DFT results

Calculations on an Au-on-Al substitution in corundum (Al2O3) (q = -2, Au displaced from the lattice site after relaxation) with HSE06 (partly with r²SCAN force constants) + T-matrix (remark: not checked against measurements; the defect's scattering is probably a little low; a charged defect's resonance can depend on the cell's size) yield a lowest phonon scattering resonance frequency (sharp or broad) from phase-shift analysis of 2.3 THz. With r²SCAN + T-matrix, we obtain for interstitial W in cubic BAs [F-43m] (neutral) (remark: not checked against measurements; rough, as a distortion around the defect is nearly unstable) a lowest phonon scattering resonance frequency (sharp or broad) from phase-shift analysis of 2.8 THz. Calculations on Li on C's site in 4H-SiC [P63mc] (4H polytype, quasi-cubic (k) C site, charge -1, Li relaxed off the site, like an interstitial beside a vacancy) with r²SCAN + T-matrix (remark: not checked against measurements; the defect's scattering is probably a little low; a charged defect's resonance can depend on the cell's size) yield a lowest phonon scattering resonance frequency (sharp or broad) from phase-shift analysis of 6.8 THz. With PBEsol (partly with r²SCAN force constants) + T-matrix, we obtain for a W-on-Ga substitution in β-Ga2O3 [C2/m] (charge state +3, on the octahedral gallium site) (remark: not checked against measurements; the defect's scattering is probably a little low; a charged defect's resonance can depend on the cell's size; the change in the bonds probably reaches beyond the atoms calculated) a lowest phonon scattering resonance frequency (sharp or broad) from phase-shift analysis of 1.6 THz.